Computed values

α-quartz silicon(IV) oxide, As replacing Si, charge 0, spin 1/2, about C2 symmetry, nucleus: O with 1 Si at 1.62 Å and 1 As at 1.82 Å, 1.82 Å from the atom with the most spin, mean of 2 alike / HSE06 hybrid DFT (remark: this charge is never the stable one) / spin-up minus spin-down p occupation in the atom's PAW sphere: 0.193 electrons